First-principles data

With r²SCAN+rVV10, we obtain for LiGaHfBr6 [P-31c] a lithium electric field gradient (Vzz) of 0.00 ×10²¹ V/m², a gallium electric field gradient (Vzz) of -0.25 ×10²¹ V/m², a Ga quadrupolar asymmetry parameter ηQ of 0.00, a magnitude of e²qQ/h at the Ga site of 1.02 MHz, a highest ν_NQR(Ga) of 0.509 MHz and a hafnium electric field gradient (Vzz) of -0.38 ×10²¹ V/m².
Calculations on La2Au2Al [C2/m] with DFT (r2SCAN) yield a Fermi-level DOS projected onto La 5d orbitals (per eV per La atom) of 1.12, a Fermi-level DOS projected onto La 4f orbitals (per eV per La atom) of 0.13, a Fermi-level DOS projected onto Au 5d orbitals (per eV per Au atom) of 0.088 and a Fermi-level DOS projected onto Al 3p orbitals (per eV per Al atom) of 0.78.
With hybrid DFT (HSE06), we obtain for AgCd3Cl8 [C2/m] a calculated smallest direct gap of 1.09 eV.
Calculations on LaAuAl [Imm2] with DFT (r2SCAN) yield a shear modulus of 34.4 GPa, an elastic modulus of 89.6 GPa, a Poisson's ratio σ of 0.30, a mass density of 8.48 g/cm³, a bulk modulus (K) of 74.6 GPa and a universal elastic anisotropy (AU) of 0.31.
Calculations on Sr4CoHfO8 [Cmmm] with r²SCAN+U yield an average Bader volume of Sr of 16.4 Å3, an average Bader volume of Co of 6.6 Å3, an average Bader volume of Hf of 9.4 Å3 and an average Bader volume of O of 13.8 Å3.
With DFT (r2SCAN), we obtain for Ni8Zn2In [C2/m] a ρλ along the worst axis of 12.6 ×10⁻¹⁶ Ω m² and a spin polarization P of the electric current of 68 %.
With r²SCAN+rVV10, we obtain for BiScS2 [C2/c] a bulk modulus K of 68 GPa.
With r²SCAN+U, we obtain for Fe2V3Sb(PO4)6 [P1] a number of electrons in occupied 3d states per Fe atom of 6.1, a Fe 3d-band center vs. VBM (occupied states) of -4.04 eV, a number of electrons in occupied 3d states per V atom of 3.0, a V 3d-band center vs. VBM (occupied states) of -2.39 eV, a number of electrons in occupied 5s states per Sb atom of 0.7 and a Sb 5s-band center vs. VBM (occupied states) of -12.14 eV.
With DFT (r2SCAN), we obtain for Co3Ru [P-6m2] an avg. Bader charge (Co) of 0.06 e and an avg. Bader charge (Ru) of -0.17 e.
Calculations on Tl2MgUSe4 [P2/m] with r²SCAN+rVV10 yield a minimum Mg–Se interatomic distance of 2.79 Å, a minimum U–Se interatomic distance of 2.79 Å and a minimum Tl–Se interatomic distance of 3.26 Å.
Calculations on V2WB6 [P6/mmm] with DFT (r2SCAN) yield a R(450 nm) of 50 %, a R(550 nm) of 60 %, a R(633 nm) of 70 % and a R(650 nm) of 73 %.
With DFT (r2SCAN), we obtain for HfS [P63/mmc] a Fermi-level DOS projected onto Hf 5d orbitals (per eV per Hf atom) of 0.56 and a Fermi-level DOS projected onto S 3p orbitals (per eV per S atom) of 0.042.
Calculations on Mn5Co3 [Cmmm] with DFT (r2SCAN) yield a minimum Mn–Co interatomic distance of 2.47 Å and a distance between nearest manganese atoms of 2.52 Å.
With r²SCAN+U, we obtain for RbCr2HfO8 [C2/m] a minimum Cr–O interatomic distance of 1.60 Å, a minimum Hf–O interatomic distance of 2.05 Å and a minimum Rb–O interatomic distance of 2.99 Å.
With DFT (r2SCAN), we obtain for Sc6As3PS2 [C2/m] a lightness in the CIE L*a*b* color space of 65, a redness (a*) of -1, a b* of -2 and a metric chroma C*ab of 2.
With DFT (r2SCAN), we obtain for Sr3Rh3Zn [Cmcm] a minimum Rh–Zn interatomic distance of 2.58 Å, a distance between nearest rhodium atoms of 2.62 Å and a minimum Sr–Rh interatomic distance of 3.01 Å.